{"formula": "gaseous MoH2F2⁺", "case": "doublet, rearranged, cation of: difluorodihydridomolybdenum", "xc": "ωB97M-V//ωB97X-D3(BJ)", "ΔEel(doublet → quartet) [eV]": 0.19}
{"formula": "gaseous Ta(NEt2)2", "case": "name: bis(diethylamido)tantalum", "xc": "ωB97M-V//ωB97X-D3(BJ)", "ΔEel(doublet → quartet) [eV]": 0.34}
{"formula": "gaseous RuMeCl3⁺", "case": "doublet, cation of: trichloro(methyl)ruthenium", "xc": "ωB97M-V//ωB97X-D3(BJ)", "ΔEel(doublet → quartet) [eV]": 0.16}
{"formula": "gaseous Co(EtCp)2", "case": "name: bis(ethylcyclopentadienyl)cobalt", "xc": "PBE0-D3(BJ)//ωB97X-D3(BJ)", "ΔEel(doublet → quartet) [eV]": 0.22}
{"formula": "gaseous TiCl(OEt)⁻", "case": "doublet, anion of: chloro(ethoxo)titanium", "xc": "B2GP-PLYP-D3(BJ)//ωB97X-D3(BJ)", "remark": "spin-contaminated", "ΔEel(doublet → quartet) [eV]": 0.41}
{"formula": "gaseous FeCpH(CO)2⁻", "case": "doublet, anion of: dicarbonyl(cyclopentadienyl)hydridoiron", "xc": "r²SCAN-D4//ωB97X-D3(BJ)", "ΔEel(doublet → quartet) [eV]": 1.10}
{"formula": "gaseous IrCl2Br⁻", "case": "doublet, anion of: bromodichloroiridium", "xc": "ωB97M-V//ωB97X-D3(BJ)", "remark": "a ground state's spin is unsure", "ΔEel(doublet → quartet) [eV]": 0.13}
{"formula": "gaseous RuCl4⁺", "case": "doublet, cation of: ruthenium tetrachloride", "xc": "B2GP-PLYP-D3(BJ)//ωB97X-D3(BJ)", "ΔEel(doublet → quartet) [eV]": 0.36}